DFT results

1. tBuOH adsorbed on amorphous Al2O3 with 7.2 OH per nm², coverage 0.90 per nm², intact: r2SCAN+rVV10 (remark: one small patch, and a learned potential made the glass; the surface is metastable, as it has a lower form) energy cost of deforming the surface to its adsorbed geometry 0.40 eV, deformation energy of the adsorbate 0.07 eV, interaction energy of the strained adsorbate and surface in the distortion/interaction analysis -1.67 eV, nonlocal correlation contribution to the adsorption energy (dispersion) -0.34 eV
2. amorphous In-Ga-Zn oxide (In:Ga:Zn = 2:1:1), Zn atom (bonded to 5 O at 1.93 to 2.45 Å), defect-free, quenched sample 4: r2SCAN with semicore states (remark: such values missed their lab check; a learned potential made the glass) zinc-67 quadrupolar coupling C_Q -21.9 MHz
3. adlayer of CO on the Al-terminated (110) surface of Al<sub>3</sub>Ta, 1.4 nm² cell: rev-vdW-DF2 (remark: not checked against measurements) E<sub>ads</sub> per adsorbate at 0.7 nm⁻² (average, negative = bound) -0.96 eV, E<sub>ads</sub> per adsorbate at 2.2 nm⁻² (average, negative = bound) -0.91 eV, E<sub>ads</sub> per adsorbate at 4.3 nm⁻² (average, negative = bound) -0.85 eV, E<sub>ads</sub> per adsorbate at 6.5 nm⁻² (average, negative = bound) -0.83 eV, E<sub>ads</sub> per adsorbate at 8.6 nm⁻² (average, negative = bound) -0.81 eV, E<sub>ads</sub> per adsorbate at 10.8 nm⁻² (average, negative = bound) -0.77 eV
4. lone copper adatom at a close-packed step on Cu(100) whose edge has zinc in every second site: GGA-PBEsol (remark: the same calculation in r2SCAN+rVV10 missed its lab check on barriers; the added element's arrangement is assumed) migration barrier on the upper terrace, by hopping 0.633 eV, migration barrier along the step bottom, by hopping 0.408 eV, step-edge crossing barrier for a downward hop, referenced to the adatom at the upper edge 0.878 eV, ΔE<sub>ES</sub> for the hopping mechanism, E<sub>TS</sub>(descent) − E<sub>TS</sub>(terrace) 0.341 eV, descent saddle-point energy for the exchange mechanism, relative to the upper-edge adsorption site 0.403 eV, ES barrier for descent by exchange, E<sub>saddle</sub>(step) − E<sub>saddle</sub>(terrace) -0.134 eV
5. Al<sub>3</sub>Li (Pm-3m, cubic), 0.2 at.% excess Al: PBEsol + dilute-defect thermodynamics (remark: the same calculation in r2SCAN missed its lab check on diffusion in compounds; a lower path may exist) sum of effective vacancy formation energy and migration energy for diffusion via Li vacancies at 300 °C 1.80 eV
6. In-Ga-Zn oxide (amorphous, 3:1:2 metal atomic ratio), O atom (bonded to 3 In and 1 Zn; 3.78 Å from the defect) at an O vacancy (charge 0; the missing O was bonded to 2 In, 1 Ga and 1 Zn; nearest metals In at 1.5 Å, In at 1.7 Å, Ga at 2.3 Å, Zn at 2.9 Å and Ga at 3.4 Å): HSE06 on r2SCAN geometries (remark: such values missed their lab check; a learned potential made the glass; includes a lasting rearrangement of the glass) C_Q (e²qQ/h) of ¹⁷O -1.96 MHz
7. BN (P6<sub>3</sub>/mmc, hexagonal), mode I cleavage on (10-10), layered hexagonal structure, cut between atomic planes 1.44 Å apart, with B and N outermost on both sides: r2SCAN+rVV10 traction at a rigid opening displacement of 0.15 Å 66.6 GPa, traction at a rigid opening displacement of 0.3 Å 91.7 GPa, traction at a rigid opening displacement of 0.45 Å 97.0 GPa, traction at a rigid opening displacement of 0.6 Å 93.0 GPa, traction at a rigid opening displacement of 0.8 Å 82.0 GPa, traction at a rigid opening displacement of 1.05 Å 66.0 GPa
8. gas-phase reaction SnI4 + H2S → SnI3(SH) + HI: PBE0-D3(BJ) absolute value of the TS imaginary frequency 340 cm-1, S···H separation in the TS structure for the bond undergoing scission 1.580 angstrom, Sn···I separation in the TS structure for the bond undergoing scission 3.249 angstrom, d(I-H) of the forming bond in the transition state 1.954 angstrom, d(Sn-S) of the forming bond in the transition state 2.546 angstrom
9. a-In-Zn-O (cation ratio In:Zn = 1:5), Zn atom (bonded to 4 O; 3.89 Å from the defect) at an O vacancy holding one H (charge +1; as H on metal; the missing O was bonded to 4 Zn; nearest metals Zn at 2.0 Å, Zn at 2.1 Å, Zn at 2.2 Å, Zn at 2.6 Å and Zn at 3.6 Å): HSE06 on r2SCAN geometries (remark: such values missed their lab check; a learned potential made the glass; includes a lasting rearrangement of the glass) zinc-67 quadrupolar coupling C_Q -25.2 MHz
10. zinc-blende SiGe, Cu<sub>Si</sub> center, an ordered alloy, in its lowest form at each charge: HSE (remark: the spin is unsure; not checked against measurements) defect relaxation volume for q = 0 -0.1 Å³, (dE_f/dε_∥)_min over orientations, (001) biaxial strain, tension positive, q = 0 -18 meV/%, upper bound over defect orientations of the formation energy change per unit tensile biaxial strain in the (001) plane, defect charge 0 39 meV/%, strain derivative of the defect formation energy for uniaxial stress along [110] (tensile strain positive), charge state 0, minimum over defect orientations -16 meV/%, highest slope of formation energy vs. tensile strain among defect orientations, uniaxial stress along [110], charge 0 33 meV/%
11. bare TiN(100), reaction pyridine → C5H4N* + H* (by C-H scission, on the surface's metal atoms), 1.16 nm² cell, gas at 10 Pa: transition-state theory on rev-vdW-DF2//r2SCAN+rVV10 (remark: this method missed its lab check on sticking probabilities; its electronic state is in doubt) Arrhenius activation energy of the surface reaction starting from the adsorbed state at 250 °C 1.05 eV, log10(k/s⁻¹) from the adsorbed state at 250 °C 4.1, log10 of the backward rate constant (s⁻¹) at 250 °C 7.8, log10 of the fraction of impinging molecules that react at 250 °C -5.4
12. In-Ga-Zn oxide (amorphous, 1:4:1 metal atomic ratio), O atom (bonded to 2 In and 1 Ga; 2.84 Å from the defect) at an O vacancy (charge +2; the missing O was bonded to 3 Ga; nearest metals Ga at 1.8 Å, Ga at 2.1 Å, Ga at 2.3 Å, In at 2.8 Å and Ga at 3.3 Å): r²SCAN (remark: such values missed their lab check; a learned potential made the glass; includes a lasting rearrangement of the glass) C_Q (e²qQ/h) of ¹⁷O 5.84 MHz, EFG asymmetry parameter η 0.07